First-principles data

According to optB86b-vdW, rutile-type nickel fluoride has a magnetic moment of 0.00 Bohr magnetons per atom.
According to r²SCAN+rVV10, ordered Zr0.5Ti0.5Br1.5Cl1.5 (P31m) (+1% (0001) biaxial strain) has a magnetic moment of 0.04 Bohr magnetons per atom.
At the PBE level, Mn4BAs2 (P-62m) shows a magnetic moment of 1.24 Bohr magnetons per atom.
At the LDA level, SRO (SrRuO3) (P4/mbm) shows a magnetic moment of 0.29 Bohr magnetons per atom. In experiments on SrRuO3 (orthorhombic perovskite, Pnma), the saturation moment per atom is 0.28 μB.
According to r²SCAN0, the manganese bismuth sulfide MnBi2S4 (R-3m) has a magnetic moment of 0.71 Bohr magnetons per atom.
At the vdW-DF-C09 level, ThCr2Si2-type LaCo2P2 (I4/mmm) shows a magnetic moment of 0.20 Bohr magnetons per atom. When it is measured, the saturation moment per atom is 0.156 μB (tetragonal, magnetic measurement).
According to rev-vdW-DF2, 1T-vanadium disulfide (keeping the TiS2 lattice) has a magnetic moment of 0.32 Bohr magnetons per atom.
According to r2SCAN, Mn2PCl (P4mm) has a magnetic moment of 0.00 Bohr magnetons per atom.
At the PBEsol level, the Fe-Mn-Ni-Pt compound FeMnNiPt (P4/mmm) shows a magnetic moment of 1.75 Bohr magnetons per atom.
At the PBEsol level, the lead titanium vanadium sulfide Pb2TiVS6 (Pmm2) (+1.6% (001) biaxial strain) shows a magnetic moment of 0.10 Bohr magnetons per atom.
According to PBEsol, the potassium silver iron fluoride K2AgFeF6 (Fm-3m) (remark: not the ground state) has a magnetic moment of 0.50 Bohr magnetons per atom.
According to PBE, Mn5S4Se (R3m) (on the lattice of Cd5S4Se) has a magnetic moment of 2.50 Bohr magnetons per atom.